formula & symmetry & case & theory & average outward displacement of the defect's nearest neighbors [Å] & maximum host-atom displacement [Å] \\
\hline
CdHgSeTe & Pmm2 & neutral point defect V_Se, cell size N_atoms = 32 & r²SCAN & -0.074 & 0.895 \\